Calculated properties

With LAK ΔSCF on r²SCAN geometries, we obtain for a Zn atom (with a share of the trapped electrons; neighbours O at 1.98, 2.07 and 2.09 Å; nearest metal Zn at 2.54 Å; 1.74 Å from the defect) at an O vacancy (charge 0; the missing O was bonded to 4 Zn; nearest metals Zn at 1.3 Å, Zn at 1.7 Å, Zn at 1.8 Å, Zn at 2.9 Å and Zn at 3.5 Å) in amorphous ternary oxide containing gallium and zinc in a mole ratio of 1 to 5 (remark: not checked against measurements; a learned potential made the glass) a XPS chemical shift ΔE_b of the Zn 2p level relative to its mean in the defect-free film of -0.17 eV.
With DFT (r2SCAN), we obtain for the complex formed by a Si substitutional on Hf and a Ta substitutional on Hf in ordered Hf₀.₅Zr₀.₅O₂ in Pc (polar orthorhombic phase, Hf and Zr in alternate (001) planes, charge -1) (remark: such values missed their lab check) an initial-state ΔBE(O 1s) vs. defect-free crystal (single atom at r = 3.2 Å from defect center) of 0.00 eV, an initial-state ΔBE(O 1s) vs. defect-free crystal (single atom at r = 3.3 Å from defect center) of -0.69 eV, an initial-state ΔBE(O 1s) vs. defect-free crystal (single atom at r = 3.5 Å from defect center) of -0.11 eV, an initial-state O 1s core-level binding-energy shift relative to the perfect crystal (single atom 3.6 Å from the defect center, lower value of the 2 inequivalent sites at that distance) of -0.73 eV, an O 1s BE shift vs. defect-free bulk in the initial-state approximation (single atom 3.6 Å from the defect centre, higher-valued of 2 environments at this distance) of 0.15 eV and an initial-state ΔBE(O 1s) vs. defect-free crystal (single atom at r = 3.8 Å from defect center) of 0.19 eV.
With PBEsol ΔSCF on r²SCAN+rVV10 geometries, we obtain for an O atom (in C2H6GaO3; bonded to O and Ga; accepting an H bond from O) of the adsorbed product of the step O-GaMe2* + O3 → O-GaMe(OOOMe)* (earlier: GaMe3 binds at O-H and loses Me as CH4) on hydroxylated α-cristobalite SiO₂(101) (single silanols, 4.9 OH/nm²) (coverage 0.61 per nm²) (remark: its lab check passed, but had no case like this; the product may have lower forms) an O 1s BE (vs. E_vac of the adsorbate-free surface, one-point calibration to experiment) of 537.83 eV and a binding energy offset of the oxygen 1s photoemission peak from the substrate's own peak of -0.11 eV.
With ωB97M-V/SMD//B3LYP-D4 with 12 explicit outer waters, we obtain for [Ge(C₃H₄O₃)(OH)₃]⁻(aq) (trigonal bipyramidal, singlet, ligand bound by 1 alcohol O and 1 carboxyl O; ligand, in any protonation state: L-lactate) a combined IAO charge of all outer-sphere H2O molecules of -0.31 e.
With ωB97M-V/SMD//B3LYP-D4 with no outer waters, we obtain for aqueous [Co(C9H6NO)(H2O)4]⁺ (octahedral, quartet, ligand bound by 1 phenolic O and 1 ring N; ligand, in any protonation state: 8-hydroxyquinolinate) a WBO for the Co–phenolic O bond of the ligand of 0.23, a Co-N(ring) bond order (Wiberg) of 0.21 and a Wiberg bond index (WBI) of the Co–water bond of 0.14.
Calculations on O_i defect in amorphous In-Ga-Zn oxide, cation ratio In:Ga:Zn = 1:1:2 (mean over sites) with hybrid DFT (HSE06) (remark: a learned potential made the glass; not checked against measurements; it may sooner change its charge at most sites; a lower hop is often missed) yield a lowest single-hop barrier (charge 0, the O-O bond passes to another pair of O) of 1.45 eV.
Calculations on Cd diffusion via vacancies in TaSi₂ in P6₂22 (on Si's site, paired with a vacancy of Si) with PBEsol on r²SCAN geometries (remark: the same calculation in r2SCAN missed its lab check) yield an extrinsic diffusion activation energy (fixed vacancy concentration) of 0.82 eV.
Calculations on an O vacancy with 2 of its neighboring O swapped for 2 N, near the a-La₂O₃/a-SiO₂ interface (1.8 Å into the amorphous La2O3 from interface 1) with DFT (r2SCAN) (remark: one site in one model; the defect moves or rebonds away from this site; a lower structure may be missing; involves a charge at which two N have bonded as N2 or its anion; includes a wider rearrangement of the stack; an unsure charge correction; not checked against measurements) yield a passivation energy E_pass with N₂ and O₂ molecules as atom reservoirs, negative for exothermic, at mid-gap E_F of amorphous La₂O₃ of 7.61 eV.
Calculations on a Pt substitutional on Zn in wurtzite ZnO (neutral, 2 unpaired electrons, Pt relaxed off the site, 1e20 defects/cm³) with r²SCAN + T-matrix and Boltzmann transport (remark: this method missed its lab check; leaves out scattering by the defect's spin or reorientation; rough, as an atom is too loosely held to be harmonic) yield a ⟨τ_ph-def⁻¹⟩ at 1.5 THz of 16 ns⁻¹, a ⟨τ_ph-def⁻¹⟩ at 2 THz of 53 ns⁻¹, a ⟨τ_ph-def⁻¹⟩ at 3 THz of 57 ns⁻¹ and a ⟨τ_ph-def⁻¹⟩ at 4 THz of 52 ns⁻¹.
With r²SCAN with HSE06 band edges, we obtain for an interstitial C atom in ordered ZnSe₀.₂₅S₀.₇₅ in P-43m (an ordered alloy) (remark: a lower state may be missing) an E_ZPL (electron capture, initial charge +1) of 1.88 eV, a structural relaxation energy after a defect of charge +1 captures an electron of 0.49 eV, a ⟨ħω⟩ (e⁻ capture, initial q = +1) of 53 meV, a lower bound to the Huang-Rhys S factor for electron capture at a centre in charge state +1 of 9.2, a classical nonradiative multiphonon (NMP) barrier for electron capture in charge state +1 of 0.99 eV and an emission FWHM at room temperature for electron capture in charge state +1 of 0.43 eV.
With DFT (r2SCAN), we obtain for an O atom (bonded to 1 In, 1 Ga and 1 Zn; 3.03 Å from the defect) at an O vacancy holding one H (charge +1; as H on metal; the missing O was bonded to 2 In and 2 Zn; nearest metals Zn at 2.0 Å, In at 2.1 Å, In at 2.1 Å, Ga at 3.7 Å and Ga at 3.7 Å) in amorphous multicomponent oxide with In, Ga and Zn cations in a mole ratio of 5:1:6 (remark: not checked against measurements; a learned potential made the glass; includes a lasting rearrangement of the glass; without the cell's charged background, about 0.2 eV higher per unit of positive charge; with the core hole its sign may differ) an O 1s binding energy shift in the initial-state approximation, relative to the O mean in the pristine film of 0.24 eV and an O 1s binding energy shift in the initial-state approximation, relative to the same atom without the defect of -0.03 eV.
With r²SCAN+rVV10, we obtain for the band of the O-H stretch of OH bonded to Hf (one mode per cell) at the reacting site before the step O-H* + SiH3(NSi2H6) → O-SiH3* + disilazane on hydroxylated m-HfO₂(-111) with 2.3 terminal and 2.3 bridging OH groups per nm² (1.3 nm² cell) a d_avg of the bonds involved in the stretching mode of 0.961 Å and a bond-projected interatomic force constant in Cartesian coordinates of 49.7 eV/Å².
Calculations on Be-Ge codoped zincblende AlN with 12.5% and 12.5% of the cations replaced, respectively (stress-free, one quasi-random Al36Be6Ge6N48 cell) with r²SCAN+rVV10 (remark: not checked against measurements) yield a total energy difference with respect to the wurtzite phase of 5.1 meV per formula unit.
Calculations on tantalum-doped TiO₂ in the anatase (I41/amd) structure (Ta on 1.56% of Ti sites, 4.6×10²⁰ Ta atoms per cm³) (periodic array of neutral dopants, at the undoped r2SCAN lattice, no spin-orbit coupling) with TASK on r²SCAN geometries (remark: the same calculation in HSE06 missed its lab check) yield an optical effective mass for the same electron doping modeled by a rigid Fermi-level shift in the undoped host of 0.811 m_e and an unscreened free-carrier plasma energy from rigid filling of the undoped host's conduction bands to the same electron concentration of 0.881 eV.
Calculations on a short-circuited W(110)/ZrO₂(001)/W(110) capacitor with a polar Pca2_1 film (8 cation planes thick, bcc W strained to fit the film, abrupt single-domain model, polarization counted from cubic fluorite, with 1/2 N added for each outermost cation at its top interface, polarized toward the top interface) with PBEsol with a finer k-mesh on r²SCAN+rVV10 geometries (remark: not checked against measurements; includes any change in the interface's reconstruction) yield a formation energy with respect to the stoichiometric interface and N₂ at 0 K, without corrections of -2.09 eV per N added.
With DFT (r2SCAN), we obtain for interstitial H in amorphous In-Mg-Zn oxide (In:Mg:Zn = 3:1:2) (charge -1, with H bonded to In at 1.81 Å, and 2.70 Å from the nearest O) (remark: a learned potential made the glass; this method's wavenumbers just missed their lab check) a highest harmonic vibrational frequency of H of 1446 cm^-1 and a H Bader charge of -0.44 e.